DFT results

Crystal & Space group & System & Functional & Remark & Result \\
\hline
4H-SiC & P6$_{3}$mc & substitutional gold on the silicon site (AuSi), 4H structure, defect on Si_h with net charge -1 and 2 unpaired electrons, carrier scattering not included, mean over crystal directions & r²SCAN + T-matrix and Boltzmann transport & this method missed its lab check on dopants that give free carriers; the defect's scattering is probably a little low; leaves out scattering by the defect's spin or reorientation; the force constants are rough; sensitive to a small gap between the defect's levels & critical defect concentration for a 10% drop in κ$_{L}$ at room temperature 6.6e+17 cm^-3; critical defect concentration for a 50% drop in κ$_{L}$ at room temperature 1.5e+19 cm^-3 \\
GaN & - & substitutional cobalt on the gallium site (CoGa), charge 0, spin 2, about Cs symmetry, nucleus: N with 1 Co at 1.94 Å and 3 Ga at 1.94 to 1.96 Å, 1.94 Å from the atom with the most spin & r²SCAN on HSE06 geometries & - & ¹⁴N quadrupole coupling constant e²qQ/h -0.44 MHz; spin-up minus spin-down electron count in the atom's Voronoi cell 0.217 electrons \\